First-principles data

| formula | system | functional | remark | result |
|---|---|---|---|---|
| arsenic vacancy with H added, close to the interface between Al2O3 and Ga-terminated GaAs(001) | distance into GaAs from interface 1: 1.7 Å (upper cation-terminated (001) face of GaAs, Al2O3 overlayer) | DFT-r2SCAN | one site in one model; includes a wider rearrangement of the stack; the passivant doesn't stay bonded at the defect; its depth differs with its charge; not checked against measurements | passivation reaction energy (negative if exothermic) exchanging atoms with H2 molecules (Fermi level at mid-gap of GaAs) -0.54 eV |
| near-interface B–H complex (B on the Si site) in Si3N4/Si(001) | 9.3 Å on the silicon side of interface no. 1 | DFT-r2SCAN | one site in one model; not checked against measurements | passivation reaction energy (negative if exothermic) exchanging atoms with H2 molecules (Fermi level at mid-gap of Si) 0.43 eV |
| arsenic dangling bond with three Ga neighbours plus an added H atom, near the interface of a HfO2 on GaAs(110) stack | 1.1 Å into the GaAs from interface 2, lower (110) face of GaAs against HfO2 | DFT-HSE06 | one site in one model; a lower structure may be missing; not checked against measurements | passivation reaction energy (negative if exothermic) exchanging atoms with H2 molecules (Fermi level at mid-gap of GaAs) -0.23 eV |
| Au on Si's site with added H near the HfO2/SiO2/Si0.75Ge0.25(001) interface, with Si0.75Ge0.25 strained to Si | 3.0 Å into the Si0.75Ge0.25 from interface 1, its upper (001) face against SiO2 | DFT-r2SCAN | one site in one model; not checked against measurements | passivation reaction energy (negative if exothermic) exchanging atoms with H2 molecules (Fermi level at mid-gap of Si0.75Ge0.25) 0.34 eV |
| oxygen vacancy with incorporated hydrogen near the interface between amorphous Al2O3 and the amorphous SiO2 beneath it | depth in a-Al2O3 = 2.6 Å, relative to interface 1 | HISS | one site in one model; includes a wider rearrangement of the stack; a lower structure may be missing; the passivant doesn't stay bonded at the defect; its depth differs with its charge; not checked against measurements | passivation reaction energy (negative if exothermic) exchanging atoms with H2 molecules (Fermi level at mid-gap of amorphous Al2O3) 0.01 eV |
| amorphous Al2O3/bixbyite In2O3(001) heterostructure containing a near-interface C_O center with extra H | located in bixbyite-type In2O3 at a distance of 6.2 Å from interface 1 | HISS | one site in one model; includes a wider rearrangement of the stack; an unsure charge correction; its depth differs with its charge; the passivant doesn't stay bonded at the defect; not checked against measurements | passivation reaction energy (negative if exothermic) exchanging atoms with H2 molecules (Fermi level at mid-gap of bixbyite In2O3) -0.49 eV |
| N dangling bond (backed by two Si) with added H near the interface of SiO2 on Si3N4 (model 2) | depth in a-Si3N4 = 5.1 Å, relative to interface 1 | HISS | one site in one model; a lower structure may be missing; not checked against measurements | passivation reaction energy (negative if exothermic) exchanging atoms with H2 molecules (Fermi level at mid-gap of amorphous Si3N4) -1.74 eV |
| Sn on Zn's site with added H near the interface of amorphous Al2O3 on ZnO(11-20) | at a depth of 2.3 Å in the ZnO from interface 1 | DFT-r2SCAN | one site in one model; not checked against measurements | passivation reaction energy (negative if exothermic) exchanging atoms with H2 molecules (Fermi level at mid-gap of ZnO) -0.22 eV |
| O vacancy with added 2 H near the interface of HfO2/SiO2 on Si(001) | located 0.1 Å into the amorphous SiO2 film from interface 1, the upper (001) silicon surface | DFT-HSE06 | one site in one model; not checked against measurements | passivation reaction energy (negative if exothermic) exchanging atoms with H2 molecules (Fermi level at mid-gap of Si) -0.09 eV |
| As on Ga's site with added H near the interface of Al2O3 on cation-terminated In0.5Ga0.5As(001) | distance into In0.5Ga0.5As from interface 1: 0.6 Å (upper cation-terminated (001) face of In0.5Ga0.5As, Al2O3 overlayer) | DFT-r2SCAN | one site in one model; the passivant doesn't stay bonded at the defect; includes a wider rearrangement of the stack; not checked against measurements | passivation reaction energy (negative if exothermic) exchanging atoms with H2 molecules (Fermi level at mid-gap of In0.5Ga0.5As) -0.25 eV |
| an S vacancy with added 2 H near the interface of amorphous HfO2 on monolayer MoS2 | 1.5 Å into the monolayer MoS2 from interface 1 | HSE06+D3(BJ) | one site in one model; the passivant doesn't stay bonded at the defect; its depth differs with its charge; not checked against measurements | passivation reaction energy (negative if exothermic) exchanging atoms with H2 molecules (Fermi level at mid-gap of monolayer MoS2) -2.78 eV |
| C dangling bond (backed by three Si, a C adatom on the hollow site) with added H near the interface of SiO2 on the polar faces of 4H-SiC (model 3) | 0.4 Å inside the amorphous SiO2 layer from interface 1, which it forms with the Si face ((0001)) of 4H-SiC | DFT-HSE06 | one site in one model; a lower structure may be missing; this method missed its lab check | passivation reaction energy (negative if exothermic) exchanging atoms with H2 molecules (Fermi level at mid-gap of 4H-SiC) -2.46 eV |
| In dangling bond (backed by two As and two O) with added H near the interface of Al2O3 on In-terminated InAs(001) | distance into InAs from interface 1: 1.0 Å (upper cation-terminated (001) face of InAs, Al2O3 overlayer) | DFT-HSE06 | one site in one model; a lower structure may be missing; a form with H as a separate proton is probably lower; not checked against measurements | passivation reaction energy (negative if exothermic) exchanging atoms with H2 molecules (Fermi level at mid-gap of InAs) 1.78 eV |
| oxygen vacancy with incorporated hydrogen near the interface between amorphous ZrO2 and the amorphous Al2O3 beneath it | depth in a-ZrO2 = 5.4 Å, relative to interface 1 | HISS | one site in one model; a lower structure may be missing; the passivant doesn't stay bonded at the defect; includes a wider rearrangement of the stack; not checked against measurements | passivation reaction energy (negative if exothermic) exchanging atoms with H2 molecules (Fermi level at mid-gap of amorphous ZrO2) -0.76 eV |
| oxygen vacancy with incorporated hydrogen near the interface between amorphous La2O3 and the amorphous SiO2 beneath it | depth in a-La2O3 = 3.1 Å, relative to interface 1 | HISS | one site in one model; a lower structure may be missing; the passivant doesn't stay bonded at the defect; includes a wider rearrangement of the stack; not checked against measurements | passivation reaction energy (negative if exothermic) exchanging atoms with H2 molecules (Fermi level at mid-gap of amorphous La2O3) -1.33 eV |
| near-interface S vacancy complexed with 2 H atoms at a-SiO2/monolayer MoS2 | 1L-MoS2 side of interface 1, defect-interface separation 1.5 Å | HSE06+D3(BJ) | one site in one model; not checked against measurements | passivation reaction energy (negative if exothermic) exchanging atoms with H2 molecules (Fermi level at mid-gap of monolayer MoS2) -0.55 eV |